compound  theory  remark  log10 of the rate constant in cm³ molecule⁻¹ s⁻¹ (100 °C, high-pressure limit)  log10 of the rate constant in cm³ molecule⁻¹ s⁻¹ (200 °C, high-pressure limit)  log10 of the rate constant in cm³ molecule⁻¹ s⁻¹ (300 °C, high-pressure limit)  log10 of the rate constant in cm³ molecule⁻¹ s⁻¹ (400 °C, high-pressure limit)
the gas-phase ligand exchange SiCl(CH3)3 + Si2H6 → SiH(CH3)3 + SiH3SiH2Cl  transition-state theory with Eckart tunneling on ωB97M-V//ωB97X-D3(BJ)  not checked against measurements  -40.0  -34.5  -31.0  -28.4